Calculated properties

trigonal NbSiC2 in No. 156 was studied in r²SCAN, where its mean atomic volume equals 12.2 A^3/atom.